Q: What does r2SCAN+rVV10 give for Ba₂OSe (space group Cmc2₁)?
A: The average Bader charge of Ba is 1.44 e, the average Bader charge of O is -1.47 e and the average Bader charge of Se is -1.41 e.

Task: estimate the r2SCAN meta-GGA result for Ni₂ScSi₂ (space group I4/mmm).
Answer: shear modulus 67.9 GPa, modulus of elasticity in tension 178 GPa, Poisson's ratio σ 0.31, D_calc 5.29 g/cm^3, incompressibility K 154 GPa and universal anisotropic index 0.29